## a-InGaZnO4 cooled at a rate of 3 × 10¹² K/s, O atom (bonded to 3 In and 1 Zn at 1.94 to 2.39 Å), defect-free, melt-quenched sample 7
r2SCAN meta-GGA results
remark: such values missed their lab check; a learned potential made the glass
C_Q(¹⁷O): 2.34 MHz
electric field gradient asymmetry parameter: 0.54